Simulation summary

## HfTaTc in I4mm
r²SCAN results
total magnetic moment per atom: 0.0 μB/atom

## cubic Sb3 Sr1 in Fm-3m
GGA-PBEsol results
total magnetic moment per atom: 0.0 μB/atom

## hexagonal N1 Pd1 Ti2 in P6_3/mmc
r²SCAN results
total magnetic moment per atom: 0.0 μB/atom

## tetragonal Ba1 I1 N3 in P4/nmm
r²SCAN results
total magnetic moment per atom: 0.0 μB/atom

## tetragonal B1 Ca3 N4 Ni2 in P-4m2
r²SCAN results
total magnetic moment per atom: 0.0 μB/atom

## monoclinic As1 Bi1 K2 Sn2 in P2_1
r²SCAN results
total magnetic moment per atom: 0.0 μB/atom

## TcAl2 in I4/mmm
r²SCAN results
total magnetic moment per atom: 0.3 μB/atom

## triclinic Br1 Cl5 Nb1 Rb1 in P1
r²SCAN+rVV10 results
total magnetic moment per atom: 0.0 μB/atom

## rhombohedral Be1 Cl3 Li3 Te1 in R3m
r²SCAN+rVV10 results
total magnetic moment per atom: 0.0 μB/atom

## YbGaAl in P63mc
r²SCAN results
total magnetic moment per atom: 0.0 μB/atom

## PtCu2Au7AlO2 in R3m
r²SCAN+rVV10 results
total magnetic moment per atom: 0.0 μB/atom

## antifluorite Be2C
r²SCAN results
total magnetic moment per atom: 0.0 μB/atom

## LuOCl in R-3m
rev-vdW-DF2 results
total magnetic moment per atom: 0.0 μB/atom

## tetragonal H1 Ru1 Ta2 in I4/mcm
r²SCAN results
total magnetic moment per atom: 0.0 μB/atom

## rhombohedral Ge1 P2 S6 Zn1 in R3
r²SCAN+D4 results
total magnetic moment per atom: 0.0 μB/atom

## Zr6ReSb2 in P-62m
r²SCAN results
remark: the magnetic order is undecided
total magnetic moment per atom: 0.1 μB/atom

## monoclinic Cu1 S2 Ti1 in Pm
r²SCAN+rVV10 results
total magnetic moment per atom: 0.2 μB/atom

## orthorhombic Hg2 Mo3 Te3 in Cmcm
r²SCAN+rVV10 results
total magnetic moment per atom: 0.0 μB/atom

## orthorhombic Ba1 P2 Tc4 in Cmmm
r²SCAN results
total magnetic moment per atom: 0.0 μB/atom

## tetragonal Li1 Pt1 Sb1 in P4_2/mmc
r²SCAN results
total magnetic moment per atom: 0.0 μB/atom

## tetragonal Pd4 Si1 Te1 in P4/mmm
r²SCAN results
total magnetic moment per atom: 0.0 μB/atom

## alpha-Mg3Bi2 in P-3m1
r²SCAN results
total magnetic moment per atom: 0.0 μB/atom

## tetragonal As1 Ge1 Ir2 Sr1 in I4mm
r²SCAN results
total magnetic moment per atom: 0.0 μB/atom

## monoclinic F7 Hg2 Sb1 in C2
r²SCAN+D4 results
total magnetic moment per atom: 0.0 μB/atom

## orthorhombic CdCl2·H2O in Pnma
r²SCAN+rVV10 results
total magnetic moment per atom: 0.0 μB/atom

## Rb2(NO2)Cl in Pmn21
HSE06+D3 results
total magnetic moment per atom: 0.0 μB/atom

## tetragonal Ga1 S2 Tl1 in I-4m2
HSE results
total magnetic moment per atom: 0.0 μB/atom

## orthorhombic Ca2 O4 Pb1 in Pbam
HSE results
total magnetic moment per atom: 0.0 μB/atom

## rhombohedral Hg1 O4 Si2 in R-3m
r²SCAN results
total magnetic moment per atom: 0.0 μB/atom

## rhombohedral In2 Li3 in R-3m
r²SCAN results
total magnetic moment per atom: 0.0 μB/atom

## monoclinic Hg2 Lu1 Na1 O4 in C2/c
r²SCAN results
total magnetic moment per atom: 0.0 μB/atom

## cubic Er2 Mg3 Th3 in Im-3m
r²SCAN results
remark: 4f moments left out
total magnetic moment per atom: 0.0 μB/atom